Simulation summary

We ran r²SCAN+rVV10 on Sc2SnTe [I41/amd] and found that its formation energy is -1.04 eV/atom.

We ran r²SCAN on TmVO4 [I41/a] and found that its density is 6.93 g/cm³ and its energy above competing phases is 23 meV/atom.

When Hg [P6/mmm, no. 191] is calculated with r²SCAN, the formation energy is 0.00 eV/atom.

We ran r²SCAN on Mg3BeGa5 [Pnma] and found that its density is 4.55 g/cm³, its cohesive energy is 2.64 eV/atom and its states at Fermi level is 0.257 per eV per atom.